LDA run on Al3Pd2Nb(101) surface in P4/mmm, 5.6 Å film finished: E_vac − EF = 4.49 eV
r2SCAN+rVV10 run on GaNiSc2(110) surface in P4/mmm, 9.1 Å film finished: E_vac − EF = 3.86 eV
rev-vdW-DF2 run on MoW2Ta(110) surface in F-43m, 4.5 Å film finished: E_vac − EF = 4.68 eV
AM05 run on GaCuAu4(100) surface in Cmmm, 8.3 Å film finished: E_vac − EF = 4.65 eV
r²SCAN run on TaW5 in C2/m, (100) surface, 4.8 Å film finished: E_vac − EF = 4.12 eV
optPBE-vdW run on RhNb(010) surface in P21/m, 13.6 Å film finished: E_vac − EF = 4.69 eV
rVV10 run on Pt2SnV2Se10 in Cm, two-dimensional structure, 1 layer finished: E_vac − EF = 5.52 eV
LDA run on Sc4SbBi3(010) surface in P2/c, 8.3 Å film finished: E_vac − EF = 4.29 eV
PBEsol run on In2Ir(101) surface in I4/mcm, 10.7 Å film finished: E_vac − EF = 4.37 eV
HSE06 run on In4AgRh5(101) surface in P4/mmm, 12.5 Å film finished: E_vac − EF = 3.82 eV
r2SCAN+D3(BJ) run on ZnLi2Si(0001) surface in P63/mmc, 16.3 Å film (remark: doubtful) finished: E_vac − EF = 2.22 eV
N12 run on VMoS4, neutral vacancy on the sulfur sublattice (v_S) (next to 1 Mo and 2 V) in a sheet, 36-atom cell finished: E_vac − EF = 5.59 eV
r2SCAN+SOC run on W3HfC4(010) surface in C2/m, 7.8 Å film finished: E_vac − EF = 4.17 eV
HSE06 run on IrLaGeN(100) surface in P4/nmm, 12.1 Å film finished: E_vac − EF = 3.18 eV
HISS run on Ti2Te(101) surface in I4/mmm, 13.0 Å film finished: E_vac − EF = 2.46 eV
HSE06 run on Cu5Si(10-10) surface in P-62m, 11.4 Å film finished: E_vac − EF = 4.33 eV